DFT results

crystal	symmetry	case	theory	energy relative to the unstrained structure [meV per atom]	axial stress under uniaxial loading (tensile positive) [GPa]
PtSnS2Se2	Pm, no. 6	-1.2% uniaxial strain along [010]	MACE-MPA-0+D3(BJ) (machine-learned potential)	1.036	-1.271